Simulation summary

Q: What does r2SCAN + spin-orbit coupling give for C12H16Cl2N4O5 (P-1, #2)?
A: The valence-band spin splitting is 0.00 meV, the k-linear spin-splitting coefficient of the valence band is 0.00 eV Å, the conduction band spin-splitting energy is 0.00 meV and the spin-splitting coefficient αCB is 0.00 eV Å.

Task: estimate the r2SCAN + spin-orbit coupling result for Ga3TlCl8 (C2/m, #12).
Answer: valence-band spin splitting 0.00 meV, k-linear spin-splitting coefficient of the valence band 0.00 eV Å, conduction band spin-splitting energy 0.00 meV and spin-splitting coefficient αCB 0.00 eV Å

Q: What does r2SCAN + spin-orbit coupling give for ZrCdTlF7 (Cmcm, #63)?
A: The valence-band spin splitting is 0.00 meV, the k-linear spin-splitting coefficient of the valence band is 0.00 eV Å, the conduction band spin-splitting energy is 0.00 meV and the spin-splitting coefficient αCB is 0.00 eV Å.

Q: What does r2SCAN + spin-orbit coupling give for CuAgTl2Cl4 (I-42m, #121)?
A: The valence-band spin splitting is 3 meV, the k-linear spin-splitting coefficient of the valence band is 0.05 eV Å, the conduction band spin-splitting energy is 11 meV and the spin-splitting coefficient αCB is 0.23 eV Å.

Task: estimate the r2SCAN + spin-orbit coupling result for C16H13FN2O2 (P-1, #2).
Answer: valence-band spin splitting 0.00 meV, k-linear spin-splitting coefficient of the valence band 0.00 eV Å, conduction band spin-splitting energy 0.00 meV and spin-splitting coefficient αCB 0.00 eV Å

Q: What does r2SCAN + spin-orbit coupling give for C8H5LiO4 (P21/c)?
A: The valence-band spin splitting is 0.00 meV, the k-linear spin-splitting coefficient of the valence band is 0.00 eV Å, the conduction band spin-splitting energy is 0.00 meV and the spin-splitting coefficient αCB is 0.00 eV Å.

Q: What does r2SCAN + spin-orbit coupling give for TlBa2YF8 (I-4m2)?
A: The valence-band spin splitting is 1 meV, the conduction band spin-splitting energy is 16 meV and the spin-splitting coefficient αCB is 0.18 eV Å.

Q: What does r2SCAN + spin-orbit coupling give for RbLi2Br2Cl (Cmcm)?
A: The valence-band spin splitting is 0.00 meV, the k-linear spin-splitting coefficient of the valence band is 0.00 eV Å, the conduction band spin-splitting energy is 0.00 meV and the spin-splitting coefficient αCB is 0.00 eV Å.

Q: What does r2SCAN + spin-orbit coupling give for C14H10F6N2 (P-1)?
A: The valence-band spin splitting is 0.00 meV, the k-linear spin-splitting coefficient of the valence band is 0.00 eV Å, the conduction band spin-splitting energy is 0.00 meV and the spin-splitting coefficient αCB is 0.00 eV Å.

Q: What does r2SCAN + spin-orbit coupling give for rhenium triiodide (P2_1/m, #11)?
A: The valence-band spin splitting is 0.00 meV, the k-linear spin-splitting coefficient of the valence band is 0.00 eV Å, the conduction band spin-splitting energy is 0.00 meV and the spin-splitting coefficient αCB is 0.00 eV Å.

Task: estimate the r2SCAN + spin-orbit coupling result for C9H16B10N2 (P-1, #2).
Answer: valence-band spin splitting 0.00 meV, k-linear spin-splitting coefficient of the valence band 0.00 eV Å, conduction band spin-splitting energy 0.00 meV and spin-splitting coefficient αCB 0.00 eV Å

Q: What does r2SCAN + spin-orbit coupling give for Mg3Si4O10(OH)2 (P-1)?
A: The valence-band spin splitting is 0.00 meV, the k-linear spin-splitting coefficient of the valence band is 0.00 eV Å, the conduction band spin-splitting energy is 0.00 meV and the spin-splitting coefficient αCB is 0.00 eV Å.

Q: What does r2SCAN + spin-orbit coupling give for Sb(N3)3 (P-1)?
A: The valence-band spin splitting is 0.00 meV, the k-linear spin-splitting coefficient of the valence band is 0.00 eV Å, the conduction band spin-splitting energy is 0.00 meV and the spin-splitting coefficient αCB is 0.00 eV Å.

Task: estimate the r2SCAN + spin-orbit coupling result for thermessaite (K2AlSO4F3).
Answer: valence-band spin splitting 0.00 meV, k-linear spin-splitting coefficient of the valence band 0.00 eV Å, conduction band spin-splitting energy 0.00 meV and spin-splitting coefficient αCB 0.00 eV Å

Task: estimate the r2SCAN + spin-orbit coupling result for K6GeBr8 (R-3, #148).
Answer: valence-band spin splitting 0.00 meV, k-linear spin-splitting coefficient of the valence band 0.00 eV Å, conduction band spin-splitting energy 0.00 meV and spin-splitting coefficient αCB 0.00 eV Å

Task: estimate the r2SCAN + spin-orbit coupling result for Cd2TlCs2Cl7 (I4/mmm, #139).
Answer: valence-band spin splitting 0.00 meV, k-linear spin-splitting coefficient of the valence band 0.00 eV Å, conduction band spin-splitting energy 0.00 meV and spin-splitting coefficient αCB 0.00 eV Å

Task: estimate the r2SCAN + spin-orbit coupling result for AuYBaTe3 (Cmcm, #63).
Answer: valence-band spin splitting 0.00 meV, k-linear spin-splitting coefficient of the valence band 0.00 eV Å, conduction band spin-splitting energy 0.00 meV and spin-splitting coefficient αCB 0.00 eV Å

Task: estimate the r2SCAN + spin-orbit coupling result for PbCsSbBr6 (P312, #149).
Answer: valence-band spin splitting 45 meV and conduction band spin-splitting energy 0.00 meV

Task: estimate the r2SCAN + spin-orbit coupling result for SnBiAgTe3 (P2_1/m, #11).
Answer: valence-band spin splitting 0.00 meV, k-linear spin-splitting coefficient of the valence band 0.00 eV Å, conduction band spin-splitting energy 0.00 meV and spin-splitting coefficient αCB 0.00 eV Å

Task: estimate the r2SCAN + spin-orbit coupling result for C8H6Cu2I2N2 (P21/c).
Answer: valence-band spin splitting 0.00 meV, k-linear spin-splitting coefficient of the valence band 0.00 eV Å, conduction band spin-splitting energy 0.00 meV and spin-splitting coefficient αCB 0.00 eV Å

Q: What does r2SCAN + spin-orbit coupling give for PbSHBr (C2/m, #12)?
A: The valence-band spin splitting is 0.00 meV, the k-linear spin-splitting coefficient of the valence band is 0.00 eV Å, the conduction band spin-splitting energy is 0.00 meV and the spin-splitting coefficient αCB is 0.00 eV Å.

Q: What does r2SCAN + spin-orbit coupling give for C13H11N3O2Os (P-1, #2)?
A: The valence-band spin splitting is 0.00 meV, the k-linear spin-splitting coefficient of the valence band is 0.00 eV Å, the conduction band spin-splitting energy is 0.00 meV and the spin-splitting coefficient αCB is 0.00 eV Å.

Task: estimate the r2SCAN + spin-orbit coupling result for benzonitrile (Pc, #7).
Answer: valence-band spin splitting 0.00 meV and conduction band spin-splitting energy 0.00 meV

Q: What does r2SCAN + spin-orbit coupling give for BiCa4SbS (Cmcm, #63)?
A: The valence-band spin splitting is 0.00 meV, the k-linear spin-splitting coefficient of the valence band is 0.00 eV Å, the conduction band spin-splitting energy is 0.00 meV and the spin-splitting coefficient αCB is 0.00 eV Å.